Calculated properties

Within HSE06 (partly with r2SCAN force constants) + T-matrix and Boltzmann transport, Al on Zn's site in wurtzite ZnO in P63mc (charge +1, no free-carrier scattering, 1e20 defects/cm³) (remark: the same calculation in r2SCAN missed its lab check on dopants that give free carriers; the defect's scattering is probably a little low; the longest shear waves are probably too slow) is found to have a mean phonon relaxation rate due to defect scattering at 0.5 THz of 0.017 ns⁻¹ and a mean phonon relaxation rate due to defect scattering at 1 THz of 0.22 ns⁻¹.